With HSE06@PBE, we obtain for wurtzite AlP [P63mc] a calculated minimum vertical band gap of 3.152 eV. Experimentally, AlP (F-43m) has a smallest direct gap of 3.62 eV.
Calculations on α-Bi2SeO5 [Aem2] with r2SCAN+rVV10 yield a calculated minimum vertical band gap of 3.259 eV.